Calculated properties

Compound; Space group; Functional; Result
C6H12N2O5; C2/c; r²SCAN+rVV10; "number of 2p electrons per nitrogen atom in filled states 4.2; nitrogen 2p band centre (filled states only, valence band top at zero) -4.76 eV"
BaSrBi4; Pm; r²SCAN+rVV10; density of states at the Fermi energy including spin-orbit interaction 0.23 per eV per atom